Computed values

low-density amorphous InGaZnO4 (5.53 g/cm³), In atom (bonded to 6 O at 2.09 to 2.29 Å), defect-free, quenched sample 3 | HSE06 on r2SCAN geometries (remark: such values missed their lab check, which had only other elements; a learned potential made the glass) | quadrupole coupling C_Q of ¹¹⁵In -242 MHz